Simulation summary

DFT (PBEsol) run on interstitial N atom in a stack of amorphous HfO2 and amorphous SiO2 contacted on both sides by TiN(001) electrodes, with 1.7 additional O atoms per square nanometre, in the electrode's outer plane at interface 2 (with the amorphous SiO2), 8.6×10¹³ per cm² (remark: one site in one model; not checked against measurements) finished: E_f at the electrode's EF (N2 molecule reference) = 1.20 eV